First-principles data

Within PET-OMat-S (machine-learned potential), ordered Zr₀.₅Hf₀.₅N in P-6m2, No. 187 (remark: without LO-TO splitting) is found to have a top zone-centre optical mode of 625 cm⁻¹. zirconium silicate (ZrSiO₄) in Cmmm, No. 65 (3 GPa) was studied in MACE-MPA-0 (machine-learned potential), where its lowest zone-centre optic mode frequency (negative when imaginary) equals 132.5 cm⁻¹.